Simulation summary

Compound & Symmetry & Case & Theory & Remark & Result \\
\hline
TiAl & P4/mmm & B trapped at a vacancy of Ti, B next to 4 Ti and 8 Al & r²SCAN+rVV10 on rescaled r²SCAN geometries & not checked against measurements; run without spin, though r2SCAN would give the crystal moments & binding energy of interstitial B to the vacancy (positive if they attract, without zero-point energy) 0.33 eV \\
TiC & Fm-3m & B bound to the C vacancy, B in 6-fold Ti coordination & DFT (r2SCAN) & not checked against measurements & binding energy of interstitial B to the vacancy (positive if they attract, without zero-point energy) 1.48 eV; binding energy of interstitial B to the vacancy (positive if they attract, with zero-point energy) 1.50 eV \\
Ti2AlC & P63/mmc & B trapped at a vacancy of C, B next to 6 Ti & r²SCAN+rVV10 on rescaled r²SCAN geometries & not checked against measurements & binding energy of interstitial B to the vacancy (positive if they attract, without zero-point energy) 2.00 eV; binding energy of interstitial B to the vacancy (positive if they attract, with zero-point energy from r2SCAN) 1.95 eV \\